Computed values

When a surface Co atom (bonded to 7 Si, and to Cl of the adsorbate; 0.5 Å below the adsorbate-free surface's top heavy atom; one of 2 alike) beside intact adsorbed MoCl5 on adsorbate-free (111) surface of CoSi₂ with Si/Co/Si as its top three atomic layers (adsorbate coverage of 0.91 per nm²) is calculated with RPBE ΔSCF on r2SCAN+rVV10 geometries (remark: its lab check passed, but had no case like this; its calibration, in a metal, may not carry over; at best metastable, as a reacted form is lower), the BE(Co 2p3/2) relative to the Fermi edge with single-line experimental calibration is 778.32 eV.
When a surface Co atom (bonded to 9 Co, and to O of the adsorbate; 0.1 Å above the adsorbate-free surface's top heavy atom) beside the adsorbed product of the step OMe* → H2C=O* + H* (earlier: OMe is adsorbed alone) on adsorbate-free Co(0001) (adsorbate coverage of 1.19 per nm²) is calculated with PBEsol ΔSCF on r2SCAN+rVV10 geometries (remark: its calibration, in a metal, may not carry over; the product may have lower forms; about the mean of a spin-split line), the BE(Co 2p3/2) relative to the Fermi edge with single-line experimental calibration is 778.23 eV.
When a Co atom (bonded to 7 C, and to Ge of the surface) of intact adsorbed CoCp(CO)2 on adsorbate-free Ge(100) with buckled Ge-Ge dimers in a p(2×2) arrangement (adsorbate coverage of 0.78 per nm²) is calculated with HSE06 ΔSCF on r2SCAN+rVV10 geometries (remark: its lab check passed, but had no case like this; its calibration, in a metal, may not carry over; less sure, as electrons probably drifted into a level that the hole pulls down; less sure for a transition metal in a compound), the binding energy Eb of the cobalt 2p3/2 level with respect to the vacuum level of the surface without adsorbates (calibrated to one measured line) is 786.12 eV.
We ran r2SCAN ΔSCF on r2SCAN+rVV10 geometries on a Co atom (bonded to 5 C and Co, and to Al of the surface) of intact adsorbed dicobalt hexacarbonyl tert-butylacetylene on clean (0001)-oriented α-Al₂O₃ surface (adsorbate coverage of 0.73 per nm²) (remark: its lab check passed, but had no case like this; its calibration, in a metal, may not carry over; a bond of the surface opens; less sure, as electrons probably drifted into a level that the hole pulls down; less sure for a transition metal in a compound) and found that its binding energy Eb of the cobalt 2p3/2 level with respect to the vacuum level of the surface without adsorbates (calibrated to one measured line) is 786.96 eV.